Task: estimate the Boltzmann transport at a constant relaxation time (r²SCAN's bands fitted to HSE06's, with spin-orbit coupling) result for tetraarsenic trisulfide (space group R3m) (temperature: 600, bands: hse06, doping: 21).
Answer: Seebeck coefficient with 10²¹ holes per cm³ at 600 K from the bands alone 140 μV/K, conductivity mass with 10²¹ holes per cm³ at 600 K 1.72 mₑ, complexity factor with 10²¹ holes per cm³ at 600 K 2.1, peak power factor with holes at 600 K for 10 fs 33.6 μW/(cm K²), peak power factor with holes at 600 K for 10 fs along the best axis 41.6 μW/(cm K²) and ratio of the best axis's peak power factor with holes at 600 K to the worst axis's at that doping 2.4

Task: estimate the Boltzmann transport at a constant relaxation time (r²SCAN's bands fitted to HSE06's, with spin-orbit coupling) result for calcium carbide (space group Pa-3) (temperature: 600, bands: hse06, doping: 21).
Answer: Seebeck coefficient with 10²¹ holes per cm³ at 600 K from the bands alone 265 μV/K, conductivity mass with 10²¹ holes per cm³ at 600 K 3.31 mₑ, complexity factor with 10²¹ holes per cm³ at 600 K 3.9, peak power factor with holes at 600 K for 10 fs 59.7 μW/(cm K²), peak power factor with holes at 600 K for 10 fs along the best axis 59.7 μW/(cm K²) and ratio of the best axis's peak power factor with holes at 600 K to the worst axis's at that doping 1.0